compound & symmetry & functional & formation energy [eV per atom] & experimental value \\
\hline
SnSiO3 & R-3 & r2SCAN meta-GGA & -2.31 & - \\
Ti20SbS36 & P-3m1 & r2SCAN meta-GGA & -1.50 & - \\
Na2ThI4Cl2 & P42/mnm & r2SCAN+rVV10 & -1.69 & - \\
Sr3GdB3N6 & R-3m & r2SCAN meta-GGA & -1.27 & - \\
Ca4Ni3O10 & P21/c & r2SCAN meta-GGA & -2.05 & - \\
fluorite-type CoSi2 & Fm-3m & r2SCAN meta-GGA & -0.40 & formation enthalpy = -24.6 kcal/mol (298 K) \\
CsSi17P3 & Pmmn & r2SCAN+rVV10 & -0.12 & - \\
Pb2Sc6N3S2 & P-3m1 & r2SCAN meta-GGA & -1.65 & - \\
Na3Ga3Te2O12 & P2 & r2SCAN meta-GGA & -1.65 & - \\
PdTi8Sn15O48 & Cmm2 & HSE06 hybrid DFT & -2.09 & - \\
BaMg(PO4)F & P21/c & r2SCAN meta-GGA & -3.15 & - \\
NdHfGeTaO8 & C2 & r2SCAN meta-GGA & -3.12 & - \\
Zn2SI2 & P3m1 & r2SCAN+rVV10 & -0.61 & - \\
BaNiAs2O7 & P21/c & r2SCAN+U & -1.90 & - \\
tetragonal SrHfO3 & I4/mcm & r2SCAN meta-GGA & -3.65 & SrHfO3 (monoclinic): formation enthalpy = -1783.6 kJ/mol (298 K) \\
Mg21Ta10N30 & Cm & r2SCAN meta-GGA & -1.21 & - \\